rev-vdW-DF2 run on AlH3(N(CH3)3) adsorbed on Al-terminated Al3Ta(110) precovered with 8.6 CH3O per nm², lateral cell area: 1.4 nm² (remark: an adsorbed state may be short-lived; it may split as it lands; the layer has a lower arrangement that the search missed) finished: d(Al–N) in the adsorbate = 2.06 Å, d(C–N) in the adsorbate = 1.48 Å, d(Al–H) in the adsorbate = 1.61 Å